{"formula": "B2 CoFe", "sg": "Pm-3m", "xc": "rev-vdW-DF2", "total magnetic moment per atom [μB per atom]": 2.24, "experimental value": "saturation moment per atom = 2.35 μB (CuZn type, 0 K, ordered state)"}
{"formula": "MnCd3O4", "sg": "Pmmm", "case": "lattice parameters set to MgCd3O4 values", "xc": "AM05", "total magnetic moment per atom [μB per atom]": 0.61}
{"formula": "MnAl2Te4", "sg": "I-42m", "case": "shear strain of +3.38% between the [001] and [110] directions", "xc": "PBEsol", "total magnetic moment per atom [μB per atom]": 0.00}
{"formula": "CuSiSO2", "sg": "Pmc2_1", "case": "P = 4 GPa", "xc": "LDA", "remark": "doubtful", "total magnetic moment per atom [μB per atom]": 0.00}
{"formula": "Co7Ag", "sg": "Fm-3m", "xc": "PBEsol", "total magnetic moment per atom [μB per atom]": 1.42}
{"formula": "Rh2AgCu3", "sg": "P4/mmm", "xc": "SOGGA11", "total magnetic moment per atom [μB per atom]": 0.13}
{"formula": "Fr2MoOBr5", "sg": "I4mm", "case": "lattice parameters set to Fr2MoOCl5 values", "xc": "PBEsol", "total magnetic moment per atom [μB per atom]": 0.11}
{"formula": "wolframite-type nickel molybdate", "sg": "P2/c", "case": "(001) plane strained biaxially by -3%, remaining dimensions unchanged", "xc": "r²SCAN+rVV10", "remark": "not the ground state", "total magnetic moment per atom [μB per atom]": 0.33}
{"formula": "MoAu5", "sg": "Cmmm", "xc": "LDA", "remark": "not the ground state", "total magnetic moment per atom [μB per atom]": 0.14}
{"formula": "InGeCrF6", "sg": "P3", "case": "on the lattice of InSnCrF6", "xc": "r²SCAN+rVV10", "remark": "doubtful", "total magnetic moment per atom [μB per atom]": 0.33}
{"formula": "NiSiP", "sg": "F-43m", "case": "lattice parameters set to NiAlP values", "xc": "r²SCAN+rVV10", "total magnetic moment per atom [μB per atom]": 0.00}
{"formula": "ZrMn2O6", "sg": "P-31m", "case": "P = 2.5 GPa", "xc": "r²SCAN", "remark": "not the ground state", "total magnetic moment per atom [μB per atom]": 0.67}